formula & case & method & remark & result \\
\hline
SnO$_{2}$ (P42/mnm) doped on the Sn site at an atomic ratio Ta/(Ta + Sn) = 3.12% (8.6×10²⁰ cm⁻³) & periodically repeated neutral dopants, lattice constants fixed at the undoped r2SCAN values, no SOC & HSE06 on r2SCAN geometries & not checked against measurements & Fermi level above the conduction band edge (undoped host with as many electrons in jellium) 1.159 eV \\
aluminum adatom on copper (100) & - & r2SCAN+rVV10 & - & distance to the nearest Cu atom (at its lowest site) 2.42 Å; height above the clean surface's outermost atom (at its lowest site) 1.63 Å; Bader charge (at its lowest site) 0.97 e; magnitude of its Hirshfeld spin moment (at its lowest site) 0.00 μB \\
gaseous Ir(acac)3 & name: tris(acetylacetonato)iridium & ωB97M-V//ωB97X-D3(BJ) & not checked against measurements; the ion is at best metastable & adiabatic electron affinity -0.08 eV; anion vertical detachment energy 0.21 eV \\
Ru(0001)-p(2×2)-O (θ = 1/4, hcp sites) & F atom (bonded to Si, and to Ru of the surface) of intact adsorbed SiMe3F, coverage = 0.99/nm2 & r2SCAN on r2SCAN+rVV10 geometries & - & Bader charge of F (ground state) -0.86 e; Bader charge of F (with the core hole, counting its charge) -0.09 e; adsorbate's gain of Bader electrons with the core hole (which overstates the charge transfer) 0.18 \\
amorphous Si$_{3}$N$_{4}$ with surface densities of 4.3 NH$_{2}$ and 4.3 NH per nm² & bis(cyclopentadienyl)ruthenium adsorbed on a full inhibitor layer of acetylacetone (enol) (bound by Hacac + NH2* → C5H7O2* + NH3; 3.4 per nm²), 1.16 nm² surface unit cell & transition-state theory on rev-vdW-DF2//r2SCAN+rVV10 & not checked against measurements; one patch of a glass that a learned potential made; the slab has a lower form; with estimated vibrations & Arrhenius activation energy of molecular desorption (250 °C) 0.44 eV; log10 of the rate constant of molecular desorption in s⁻¹ (150 °C) 11.1; log10 of the rate constant of molecular desorption in s⁻¹ (250 °C) 12.1; log10 of the rate constant of molecular desorption in s⁻¹ (350 °C) 12.7 \\
dissociative electron attachment to gas-phase SiHClBr$_{2}$ yielding SiHBr$_{2}$⁻ + Cl & - & B2GP-PLYP-D3(BJ)//ωB97X-D3(BJ) & not checked against measurements & thermochemical threshold energy at 0 K 2.07 eV \\
gas-phase reaction PCl2(NHtBu) → PCl2 + NHtBu & - & ωB97M(2)//PBE0-D3(BJ) & not checked against measurements & bond dissociation enthalpy at 298 K 330.8 kJ/mol \\
BH$_{2}$OC(CH$_{3}$)(CHC(CH$_{3}$)(O)) on the (111) surface of nickel & - & rev-vdW-DF2 & - & longest O-C bond length within the adsorbate 1.44 Å; longest C-C bond length within the adsorbate 1.51 Å \\